Simulation summary

Mo3Co2Si3 (Cmcm) was studied in r²SCAN, where its bulk modulus equals 242 GPa.

Ra8SnO6 (I4/mmm) was studied in r²SCAN, where its bulk modulus equals 45 GPa.

Within r2SCAN+rVV10, Ba2LaCu4 (R-3m) is found to have a bulk modulus of 28 GPa.

Li2BaGeS4 (I-42m) was studied in r²SCAN, where its bulk modulus equals 43 GPa.